Calculated properties

According to r²SCAN, the (11-20) surface of TiNiGa [P-62m] (ending in 2 Ti over Ga and, on the other side, ending in Ti over 3 Ni) has an average surface energy of 2.31 J/m² and an average tensile surface stress (τ11 + τ22)/2 of 0.9 N/m.
At the r²SCAN+rVV10 level, PtSn2Bi2Se2 [C2/m] shows a cell volume per atom of 27 Å³/atom.
At the HSE06 level, interstitial O in In₆O₁₂W [R3̄, No. 148] shows a transition level (0/2-) above Ev of 2.41 eV and a transition level (0/2-) below Ec of 1.35 eV.
At the r²SCAN+rVV10 with HSE06 band edges level, an interstitial H atom in BaS₄SnZn [Fdd2, No. 43] shows a ZPL (h⁺ capture at q = -1) of 1.71 eV and a reorganization energy for hole capture by the q = -1 defect of 1.17 eV.